Ti3AlN [Pm-3m] by DFT (r2SCAN) → density of electronic states g(E) within roughly 0.4 eV on either side of the Fermi level 0.958 states/eV per atom, highest zone-center phonon frequency of the computed cell 638.6 cm^-1
Hf3Zr3AuSn [R3] by r2SCAN+SOC → density of electronic states g(E) within roughly 0.4 eV on either side of the Fermi level 0.780 states/eV per atom
Li4LuLa3O4 [I4mm], lattice fixed to that of La3LuAg4O4 by DFT (PBEsol) → density of electronic states g(E) within roughly 0.4 eV on either side of the Fermi level 0.469 states/eV per atom
Ru [Fm-3m] by r2SCAN+rVV10 → density of electronic states g(E) within roughly 0.4 eV on either side of the Fermi level 1.057 states/eV per atom
Al3In3P5Sb [P3m1] by MS-B86bl → density of electronic states g(E) within roughly 0.4 eV on either side of the Fermi level 0.073 states/eV per atom
SnHf2Se5Te [Cm] by r2SCAN+rVV10+SOC → density of electronic states g(E) within roughly 0.4 eV on either side of the Fermi level 0.151 states/eV per atom
Pb3La4GeO4 [I4mm], lattice fixed to that of La4SnPb3O4 by BLYP (remark: doubtful) → density of electronic states g(E) within roughly 0.4 eV on either side of the Fermi level 0.328 states/eV per atom
In4Co2Fe [I4/mmm] by hybrid DFT (HSE06) (remark: doubtful: the cell isn't fully relaxed) → density of electronic states g(E) within roughly 0.4 eV on either side of the Fermi level 0.330 states/eV per atom, electron spin polarization in an energy window around E_F -18.79 %, maximum spin magnetic moment on a single atom 2.970 Bohr magnetons
Ru3ZrO8 [Immm], lattice fixed to that of TiRu3O8 by DFT (r2SCAN) → density of electronic states g(E) within roughly 0.4 eV on either side of the Fermi level 0.587 states/eV per atom
ordered W0.5Mo0.5Ge0.75Si1.25 [P4mm] by vdW-DF3-opt1 → density of electronic states g(E) within roughly 0.4 eV on either side of the Fermi level 0.179 states/eV per atom
AlNiPtCo2Si [I212121] by LAK → density of electronic states g(E) within roughly 0.4 eV on either side of the Fermi level 0.757 states/eV per atom
Mg3Hf2TiZr3Pd3 [Cmm2] by r2SCAN+SOC → density of electronic states g(E) within roughly 0.4 eV on either side of the Fermi level 0.573 states/eV per atom, mixing energy relative to MgHfZrPd and MgTiZrPd in the P4mm structure 6.763 meV/atom